First-principles data

[ωB97M-V with measured sublimation enthalpies] reaction Ir(MeCp)(cod)(g) + 9/4 CH3OH(g) → Ir(s) + 7 C2H4(g) + 9/4 CO(g), cod: 1,5-cyclooctadiene (remark: this method missed its lab check): reaction enthalpy ΔH at T = 298 K = 4.21 eV
[CCSD(T) with measured sublimation enthalpies] reaction Rh(CH2CHCHCH2)Cp(g) + 9 O2(g) → Rh(s) + 9 CO2(g) + 11/2 H2(g): reaction enthalpy ΔH at T = 298 K = -39.45 eV
[ωB97M-V with measured sublimation enthalpies] reaction MoOF4(g) + 3 CH3CH2OH(g) → Mo(s) + 3 CH3CHO(g) + H2O(g) + 4 HF(g) (remark: this method missed its lab check): reaction enthalpy ΔH at T = 298 K = 1.81 eV
[ωB97M-V with measured sublimation enthalpies and rev-vdW-DF2's formation energy of the solid] reaction 5 Mo(N(CH3)2)4(g) + 3 SiH4(g) → Mo5Si3(s) + 16 HN(CH3)2(g) + 4 CH3NCH2(g) (remark: this method missed its lab check): reaction enthalpy ΔH at T = 298 K = -11.42 eV
[ωB97M-V with measured sublimation enthalpies and rev-vdW-DF2's formation energy of the solid] the reaction Al(CH3CH(CH2)CH3)3(g) + Co(EtCp)2(g) → CoAl(s) + 2 cyclo[C(CHCH3)CHCHCHCH](g) + CH3CH(CH3)CH3(g) + 2 CH3C(CH2)CH3(g) + 3/2 H2(g) (remark: this method missed its lab check): reaction enthalpy ΔH at T = 298 K = 1.22 eV
[ωB97M(2) with measured sublimation enthalpies and rev-vdW-DF2's formation energy of the solid] reaction Pt(CH3)2(cod)(g) + 1/2 Si2Cl6(g) → PtSi(s) + CH2CHCCH(g) + 1/2 C2H4(g) + 3/2 C2H2(g) + 2 CH3(g) + 3 HCl(g), cod: 1,5-cyclooctadiene (remark: the same calculation in ωB97M-V missed its lab check): reaction enthalpy ΔH at T = 298 K = 9.72 eV
[ωB97M(2) with measured sublimation enthalpies and rev-vdW-DF2's formation energy of the solid] reaction Ti(C6H6)2(g) + 3 [Al(CH3)2Cl]2(g) + 9/2 H2(g) → Al3Ti(s) + 3 Al(CH3)Cl2(g) + 2 C6H6(g) + 9 CH4(g) (remark: the same calculation in ωB97M-V missed its lab check): reaction enthalpy ΔH at T = 298 K = -2.33 eV
[CCSD(T) with measured sublimation enthalpies] reaction Ru(PhEt)(chd)(g) + 16 N2O(g) → Ru(s) + C6H6(g) + 8 CO2(g) + 6 H2(g) + 16 N2(g), PhEt: ethylbenzene, chd: 1,3-cyclohexadiene: reaction enthalpy ΔH at T = 298 K = -47.83 eV
[ωB97M(2) with measured sublimation enthalpies and rev-vdW-DF2's formation energy of the solid] reaction CoCp(CO)2(g) + 2 SiH3N(CH3)2(g) → CoSi2(s) + 2 CH3NCH2(g) + 5/2 C2H2(g) + 2 CO(g) + 4 H2(g) (remark: the same calculation in ωB97M-V missed its lab check): reaction enthalpy ΔH at T = 298 K = 8.69 eV
[CCSD(T) with measured sublimation enthalpies] reaction Pt(CH2CHCH2)2(g) + H2(g) → Pt(s) + 2 CH3CHCH2(g): reaction enthalpy ΔH at T = 298 K = -1.95 eV
[ωB97M-V with measured sublimation enthalpies and rev-vdW-DF2's formation energy of the solid] reaction 3 IrCp(CO)2(g) + 5/3 Si3H8(g) → Ir3Si5(s) + 3 CpH(g) + 6 CO(g) + 31/6 H2(g) (remark: this method missed its lab check): reaction enthalpy ΔH at T = 298 K = -3.97 eV
[ωB97M(2) with measured sublimation enthalpies and rev-vdW-DF2's formation energy of the solid] reaction 2 Ru(CO)5(g) + 3/2 Si2H6(g) → Ru2Si3(s) + 10 CO(g) + 9/2 H2(g) (remark: the same calculation in ωB97M-V missed its lab check): reaction enthalpy ΔH at T = 298 K = 0.75 eV
[ωB97M(2) with measured sublimation enthalpies and rev-vdW-DF2's formation energy of the solid] reaction Sc(Me-amd)3(g) + 3 AlH3(N(CH3)3)(g) → Al3Sc(s) + 3 N(CH3)3(g) + 3 CH3CHNCH3(g) + 3 HCN(g) + 6 H2(g), Me-amd: N,N'-dimethylacetamidinate (remark: the same calculation in ωB97M-V missed its lab check): reaction enthalpy ΔH at T = 298 K = 7.53 eV
[ωB97M(2) with measured sublimation enthalpies and rev-vdW-DF2's formation energy of the solid] reaction NiCp(NO)(g) + 2 SiH3CH3(g) → NiSi2(s) + CpH(g) + 3/2 H2(g) + NO(g) + 2 CH4(g) (remark: the same calculation in ωB97M-V missed its lab check): reaction enthalpy ΔH at T = 298 K = -0.54 eV
[ωB97M(2) with measured sublimation enthalpies and rev-vdW-DF2's formation energy of the solid] reaction RhH(PF3)4(g) + SiH3CH3(g) → RhSi(s) + 4 PF3(g) + 3/2 H2(g) + CH4(g) (remark: the same calculation in ωB97M-V missed its lab check): reaction enthalpy ΔH at T = 298 K = 0.14 eV
[ωB97M-V with measured sublimation enthalpies and rev-vdW-DF2's formation energy of the solid] reaction MoO2Br2(g) + 5/3 Si3H8(g) → MoSi2(s) + SiBr2(g) + 2 SiO(g) + 20/3 H2(g) (remark: this method missed its lab check): reaction enthalpy ΔH at T = 298 K = -0.91 eV